PBEsol+DMFT gives Mo$_{2}$CoNi (P4/mmm) a largest lasting moment of a d shell in the paramagnet of 0.391 μB and a largest instantaneous moment of a d shell of 1.760 μB.
PBEsol+DMFT predicts that Ru substituting for S (site 2 of 3) in HfS3 (P21/m) (4.17% Ru) has a largest lasting moment of a d shell in the paramagnet of 1.443 μB and a largest instantaneous moment of a d shell of 1.921 μB.
PBEsol+DMFT gives silver incorporated on the cobalt sublattice (Ag$_\text{Co}$) in Co$_{2}$FeAl (Fm$\bar{3}$m) (1 in 16) a largest lasting moment of a d shell in the paramagnet of 2.526 μB and a largest instantaneous moment of a d shell of 2.745 μB.
PBEsol+DMFT gives LiSr2Fe2N3 (C2/c) a largest lasting moment of a d shell in the paramagnet of 2.788 μB and a largest instantaneous moment of a d shell of 3.014 μB.
PBEsol+DMFT gives Ni2B (I4/mcm) a largest lasting moment of a d shell in the paramagnet of 0.070 μB and a largest instantaneous moment of a d shell of 1.039 μB.
PBEsol+DMFT predicts that a thin (111)-oriented layer of Ir$_{3}$Rh (about 9 Å thick) has a largest lasting moment of a d shell in the paramagnet of 0.136 μB, a largest instantaneous moment of a d shell of 1.300 μB and a mass enhancement of the quasiparticles of 1.045.
PBEsol+DMFT gives CrRh$_{3}$ (111) (Pm$\bar{3}$m) (6.5 Å film) a largest lasting moment of a d shell in the paramagnet of 3.658 μB and a largest instantaneous moment of a d shell of 3.890 μB.
PBEsol+DMFT gives TiCo$_{5}$Al$_{4}$ (101) (P4/mmm) (5.6 Å film) a largest lasting moment of a d shell in the paramagnet of 0.948 μB, a largest instantaneous moment of a d shell of 1.608 μB and a mass enhancement of the quasiparticles of 1.928.
PBEsol+DMFT predicts that Zr2WMo3 (R-3m) has a largest lasting moment of a d shell in the paramagnet of 0.000 μB, a largest instantaneous moment of a d shell of 1.768 μB and a mass enhancement of the quasiparticles of 1.051.
PBEsol+DMFT predicts that FePd3 (P63/mmc) has a largest lasting moment of a d shell in the paramagnet of 2.989 μB and a largest instantaneous moment of a d shell of 3.098 μB.
PBEsol+DMFT predicts that Ti2CAs (P63/mmc) has a largest lasting moment of a d shell in the paramagnet of 0.092 μB and a largest instantaneous moment of a d shell of 1.559 μB.
PBEsol+DMFT predicts that Sr2Cr3As2O2 (C2) has a largest lasting moment of a d shell in the paramagnet of 3.631 μB and a largest instantaneous moment of a d shell of 3.742 μB.
PBEsol+DMFT predicts that RuRhPt$_{2}$Al$_{4}$ (110) (P4mm) (4.3 Å film) has a largest lasting moment of a d shell in the paramagnet of 0.228 μB, a largest instantaneous moment of a d shell of 1.432 μB and a mass enhancement of the quasiparticles of 1.120.
PBEsol+DMFT predicts that TiAgAl$_{2}$ (P4mm) has a largest lasting moment of a d shell in the paramagnet of 0.200 μB, a largest instantaneous moment of a d shell of 1.681 μB and a mass enhancement of the quasiparticles of 1.171.
PBEsol+DMFT predicts that Cr substituting for Zn in Cu2ZnGeTe4 (I-42m) (1 in 4) has a largest lasting moment of a d shell in the paramagnet of 4.582 μB and a largest instantaneous moment of a d shell of 4.632 μB.
PBEsol+DMFT gives MgFeRhPt (F$\bar{4}$3m) a largest lasting moment of a d shell in the paramagnet of 2.955 μB and a largest instantaneous moment of a d shell of 3.074 μB.
PBEsol+DMFT predicts that Fe5Co4 (I4/mmm) has a largest lasting moment of a d shell in the paramagnet of 2.306 μB and a largest instantaneous moment of a d shell of 2.622 μB.
PBEsol+DMFT gives a thin (001)-oriented layer of WMoIrAg (about 10 Å thick (on the ordered crystal's own axes), with Nb for the outermost Mo) a largest lasting moment of a d shell in the paramagnet of 0.216 μB, a largest instantaneous moment of a d shell of 1.797 μB and a mass enhancement of the quasiparticles of 1.098.
PBEsol+DMFT predicts that Cd substituting for Si in C54 TiSi2 (Fddd) (25% Cd) has a largest lasting moment of a d shell in the paramagnet of 0.225 μB and a largest instantaneous moment of a d shell of 1.675 μB.
PBEsol+DMFT gives a neutral vacant palladium site (Va$_\text{Pd}$) in Co$_{3}$PdNi$_{3}$ (R3) (28-atom cell) a largest lasting moment of a d shell in the paramagnet of 1.330 μB and a largest instantaneous moment of a d shell of 1.786 μB.
PBEsol+DMFT predicts that a 2D sheet of PdTaF$_{6}$ (C2/m) (1 layer) has a largest lasting moment of a d shell in the paramagnet of 0.954 μB and a largest instantaneous moment of a d shell of 0.997 μB.
PBEsol+DMFT predicts that a neutral vacant zinc site (Va$_\text{Zn}$) (14-fold site) in HfCo$_{4}$Zn$_{8}$ (C2/m) (26-atom cell) has a largest lasting moment of a d shell in the paramagnet of 0.554 μB and a largest instantaneous moment of a d shell of 1.434 μB.
PBEsol+DMFT predicts that calcium incorporated on the sodium sublattice (Ca$_\text{Na}$) (site 1 of 2) in Na$_{2}$InRhO$_{4}$ (P2/m) (1 in 8) has a largest lasting moment of a d shell in the paramagnet of 0.893 μB and a largest instantaneous moment of a d shell of 1.176 μB.
PBEsol+DMFT gives RuNi$_{8}$ (110) (I4/mmm) (10.5 Å film) a largest lasting moment of a d shell in the paramagnet of 0.445 μB, a largest instantaneous moment of a d shell of 1.576 μB and a mass enhancement of the quasiparticles of 2.110.